At the DFT (PBE) level, double perovskite LiBa2IO6 shows a cell volume per atom of 14.2 Å³ per atom. At the r2SCAN meta-GGA level, Be7Nb2MoN10 in Cm shows a cell volume per atom of 9.2 Å³ per atom.